{"formula": "MnFe2 intermetallic", "sg": "C2/m", "xc": "r²SCAN", "elastic shear modulus [GPa]": 62.8, "E-modulus [GPa]": 160, "lateral contraction ratio ν": 0.27, "theoretical density [g/cm^3]": 7.49, "bulk modulus of elasticity [GPa]": 116, "A_U": 2.2}
{"formula": "MnCo4 intermetallic", "sg": "I4/m", "xc": "r²SCAN", "volume [Å^3/atom]": 11}
{"formula": "LaAu2Ga2 intermetallic", "sg": "I4/mmm", "xc": "r²SCAN", "Ga 4s orbital occupancy per atom": 1.2, "centre of gravity of the occupied Ga 4s states with respect to the Fermi energy [eV]": -6.78, "Ga 4p orbital occupancy per atom": 2.4, "centre of gravity of the occupied Ga 4p states with respect to the Fermi energy [eV]": -2.95}
{"formula": "NaCdCrCl6", "sg": "P-31c", "xc": "r2SCAN+U+rVV10", "electron effective mass [mₑ]": 17.00}
{"formula": "La4CoInBi intermetallic", "sg": "Cmcm", "xc": "r²SCAN", "Bi 6p partial density of states at the Fermi level per eV per Bi atom": 0.082}
{"formula": "SrMnRhP2 (strontium manganese rhodium phosphide)", "sg": "I-4m2", "xc": "r2SCAN with spin–orbit coupling", "magnetocrystalline anisotropy coefficient [MJ/m³]": 0.49, "MCA energy [meV per magnetic atom]": 0.28}
{"formula": "ZnCr2O4 (zinc chromite)", "sg": "P1", "xc": "r2SCAN+U", "energy above the hull (EAH) [meV atom⁻¹]": 54, "theoretical density [g/cm^3]": 5.34, "experimental value": "ZnCr2O4 (cubic, Fd-3m): density 5.3 g/cm³ (288 K)"}
{"formula": "Ni5Zn2Si", "sg": "I4/mmm", "xc": "HSE06", "calculated bandgap [eV]": 0.0}
{"formula": "Ti5NbGa4 intermetallic", "sg": "P4/mmm", "xc": "r²SCAN", "plasma energy [eV]": 3.01, "v_F,rms [×10⁵ m/s]": 3.22, "resistivity–mean free path product (ρλ) [×10⁻¹⁶ Ω m²]": 18.9, "smallest intraband plasma frequency [eV]": 0.98, "ħω_p (max) [eV]": 3.62, "ρ × λ (best axis) [×10⁻¹⁶ Ω m²]": 13.3}
{"formula": "KMnVCl6 (potassium manganese vanadium chloride)", "sg": "P312", "xc": "r2SCAN+U+rVV10", "shortest V–Cl bond length [Å]": 2.40, "shortest Mn–Cl bond length [Å]": 2.53, "shortest K–Cl bond length [Å]": 3.07}
{"formula": "ZrO2 (zirconium(IV) oxide)", "sg": "Pnma", "xc": "r²SCAN", "energy above the hull (EAH) [meV atom⁻¹]": 21, "cohesive energy (E_coh) [eV per atom]": 7.51, "theoretical density [g/cm^3]": 5.77, "experimental value": "ZrO2 (monoclinic, P21/c): cohesive energy 7.63 eV per atom (atomization enthalpy at 298 K, thermochemical cycle), density 5.7 g/cm³ (given as specific gravity)"}
{"formula": "Ta2CoIrSn2", "sg": "Pm", "xc": "r²SCAN", "elastic modulus c44 [GPa]": 89.7, "elastic modulus c55 [GPa]": 89.8, "elastic modulus c66 [GPa]": 84.1, "elastic modulus c15 [GPa]": 2.9, "elastic modulus c25 [GPa]": -0.2, "elastic modulus c35 [GPa]": 1.1}